Crystal & Case & Theory & Remark & Initial-state part of the Ti 2p3/2 shift (relative to the substrate's own line) [eV] \\
\hline
TiO$_2$(101) (anatase, clean surface) & surface Ti atom (bonded to 5 O, and to N of the adsorbate; 0.8 Å below the adsorbate-free surface's top heavy atom) beside intact adsorbed aniline, adsorbate coverage of 0.86 per nm² & r2SCAN ΔSCF on r2SCAN+rVV10 geometries & less sure for a transition metal in a compound & -0.25 \\